DFT results

| Compound | Case | Method | Remark | Result |
|---|---|---|---|---|
| clean Si(001)-(2×1) apart from the reaction site | reaction SiHCl2* → SiCl2* + H* (decomposition of an adsorbed fragment; the group's H moves to a surface Si atom that is three or more bonds from its site, and its Si atom bonds to a surface Si atom that is two bonds from its site) at the two atoms of one dimer (Si-SiHCl2 and Si-H), lateral cell area of 2.36 nm² | transition-state theory on RPBE//r²SCAN+rVV10 | r2SCAN+rVV10 missed its lab check on barriers; a lower path may exist | log10 of the rate constant of crossing the barrier in s⁻¹ (from the start of the path, 400 °C) 1.4; log10 of the rate constant of crossing the barrier in s⁻¹ (from the start of the path, 600 °C) 3.9; log10 of the rate constant of crossing the barrier in s⁻¹ (from the start of the path, 800 °C) 5.4; log10 of the rate constant of crossing the barrier in s⁻¹ (from the start of the path, 1000 °C) 6.5 |
| adsorbate-free β-Si3N4(0001) | reaction HfCl3* → HfCl2* + Cl* (further dissociation; following HfCl4 → HfCl3* + Cl*; the grafted Hf is bonded to three N of the surface), lateral cell area of 1.50 nm² | transition-state theory on rev-vdW-DF2//r²SCAN+rVV10 | not checked against measurements | log10 of the rate constant of crossing the barrier in s⁻¹ (100 °C) 3.0; log10 of the rate constant of crossing the barrier in s⁻¹ (200 °C) 5.0; log10 of the rate constant of crossing the barrier in s⁻¹ (300 °C) 6.4; log10 of the rate constant of crossing the barrier in s⁻¹ (400 °C) 7.3 |
| α-cristobalite SiO2(101) with 4.9 Q3 silanols (single Si-OH) per nm² | reaction O-MoCl4* + BEt3 → O-MoEtCl3* + BEt2Cl (ligand swap with a co-reactant; following O-H* + MoCl5 → O-MoCl4* + HCl; the grafted Mo is bonded to one O of the surface), lateral cell area of 1.63 nm² | transition-state theory on r²SCAN+rVV10 | not checked against measurements | log10 of the rate constant of crossing the barrier in s⁻¹ (from the adsorbed state, 100 °C) 2.2; log10 of the rate constant of crossing the barrier in s⁻¹ (from the adsorbed state, 200 °C) 4.0; log10 of the rate constant of crossing the barrier in s⁻¹ (from the adsorbed state, 300 °C) 5.1; log10 of the rate constant of crossing the barrier in s⁻¹ (from the adsorbed state, 400 °C) 5.9 |
| H-passivated Si(001)-2×1, except at the reaction site, with a single subsurface As atom just below that site | reaction Ge2H6(g) → GeH3* + GeH3* (dissociative adsorption) at the two atoms of one dimer (bare Si and bare Si), lateral cell area of 2.36 nm² | transition-state theory on r²SCAN+rVV10 | this method missed its lab check on barriers | log10 of the rate constant of crossing the barrier in s⁻¹ (from the adsorbed state, 800 °C) 9.4; log10 of the rate constant of crossing the barrier in s⁻¹ (from the adsorbed state, 1000 °C) 9.9 |
| amorphous InGaZnO4 with 6.9 OH per nm² | reaction O-AlMeCl* + H2O → O-AlCl(OH)* + CH4 (co-reactant's ligand exchange; following O-H* + AlMe2Cl → O-AlMeCl* + CH4; the grafted Al is bonded to one O and one OH of the surface), 1.16 nm² cell | transition-state theory on RPBE//r²SCAN+rVV10 | r2SCAN+rVV10 missed its lab check on barriers; a higher saddle may lie on the way; one patch of a glass that a learned potential made; other bonds change too; the barrier may be largely the molecule's release from another site | log10 of the rate constant of crossing the barrier in s⁻¹ (from the adsorbed state, 300 °C) 3.5 |
| H-covered, 2×1-reconstructed Si0.5Ge0.5(001) surface | reaction H* + H* → H2(g) (recombinative desorption) at neighbouring atoms of two dimers in one row (Si-H and Si-H), lateral cell area of 2.46 nm² | transition-state theory on HSE06-D3(BJ)//r²SCAN+rVV10 | r2SCAN+rVV10 missed its lab check on barriers; one random arrangement of the alloy | log10 of the rate constant of crossing the barrier in s⁻¹ (400 °C) -3.1; log10 of the rate constant of crossing the barrier in s⁻¹ (600 °C) 0.9; log10 of the rate constant of crossing the barrier in s⁻¹ (800 °C) 3.4; log10 of the rate constant of crossing the barrier in s⁻¹ (1000 °C) 5.2 |
| clean Si(001)-(2×1) with one C atom in the nearest equivalent top-layer site not bonded to the reaction site | reaction GeH4(g) → GeH3* + H* (dissociative adsorption) at the two atoms of one dimer (bare Si and bare Si), lateral cell area of 2.36 nm² | transition-state theory on r²SCAN+rVV10 | this method missed its lab check on barriers | log10 of the rate constant of crossing the barrier in s⁻¹ (from the adsorbed state, 800 °C) 10.9; log10 of the rate constant of crossing the barrier in s⁻¹ (from the adsorbed state, 1000 °C) 11.1 |
| Rh(111) with 4.0×10¹⁴ cm⁻² F adsorbed on the terrace | etch step *RhF2 + *F → RhF3(g) (the Rh is an adatom, and takes F from the terrace), A = 0.99 nm² per surface cell | transition-state theory on r²SCAN+rVV10 | not checked against measurements; its electronic state is in doubt; r2SCAN+rVV10's magnetism here may be an artefact; the products lie above the transition state | log10 of the rate constant of crossing the barrier in s⁻¹ (25 °C) 6.9; log10 of the rate constant of crossing the barrier in s⁻¹ (250 °C) 9.5; log10 of the rate constant of crossing the barrier in s⁻¹ (600 °C) 10.9 |
| monoclinic HfO2(-111) ALD starting surface with 2.3 terminal hydroxyls and 2.3 bridging hydroxyls (OH) per nm² | reaction O-H* + O-Hf(OMe)3* → (O)2Hf(OMe)2* + MeOH (later ligand exchange; following O-H* + Hf(OMe)4 → O-Hf(OMe)3* + MeOH; the grafted Hf is bonded to two O of the surface), lateral cell area of 1.31 nm² | transition-state theory on RPBE//r²SCAN+rVV10 | r2SCAN+rVV10 missed its lab check on barriers; the products lie above the transition state | log10 of the rate constant of crossing the barrier in s⁻¹ (100 °C) -14.9; log10 of the rate constant of crossing the barrier in s⁻¹ (200 °C) -9.3; log10 of the rate constant of crossing the barrier in s⁻¹ (300 °C) -5.6; log10 of the rate constant of crossing the barrier in s⁻¹ (400 °C) -3.0 |
| otherwise clean GaAs(001)-c(4×4)α | reaction C2H5* → H* + C2H4(g) (β-hydride elimination; the group's β H atom goes to a surface Ga atom that is two bonds from its site) at the two atoms of one dimer (Ga-C2H5 and bare As), central dimer of the block, 1.28 nm² surface cell | transition-state theory on r²SCAN+rVV10 | not checked against measurements; a lower path may exist; the products lie above the transition state | log10 of the rate constant of crossing the barrier in s⁻¹ (400 °C) 1.4; log10 of the rate constant of crossing the barrier in s⁻¹ (550 °C) 3.5; log10 of the rate constant of crossing the barrier in s⁻¹ (700 °C) 5.0 |
| adsorbate-free Si(001)-(2×1) strained biaxially by −1.5% in the surface plane | reaction Pb (adatom) + Si (top layer) → Pb (top layer) + Si (adatom) (an adatom's exchange into the top layer), lateral cell area of 2.29 nm² | transition-state theory on RPBE//r²SCAN+rVV10 | not checked against measurements; a higher saddle may lie on the way; a structure isn't fully relaxed | log10 of the rate constant of crossing the barrier in s⁻¹ (400 °C) 3.0; log10 of the rate constant of crossing the barrier in s⁻¹ (600 °C) 5.3; log10 of the rate constant of crossing the barrier in s⁻¹ (800 °C) 6.7; log10 of the rate constant of crossing the barrier in s⁻¹ (1000 °C) 7.7 |
| hydroxylated (0001) surface of α-Al2O3 with a bridging OH density of 15.3 nm⁻² | reaction O-H* + AlMe2Cl → O-AlMeCl* + CH4 (first ligand exchange), lateral cell area of 1.37 nm² | transition-state theory on HSE06-D3(BJ)//r²SCAN+rVV10 | r2SCAN+rVV10 missed its lab check on barriers | log10 of the rate constant of crossing the barrier in s⁻¹ (from the adsorbed state, 100 °C) 4.9; log10 of the rate constant of crossing the barrier in s⁻¹ (from the adsorbed state, 200 °C) 6.5; log10 of the rate constant of crossing the barrier in s⁻¹ (from the adsorbed state, 300 °C) 7.6; log10 of the rate constant of crossing the barrier in s⁻¹ (from the adsorbed state, 400 °C) 8.3 |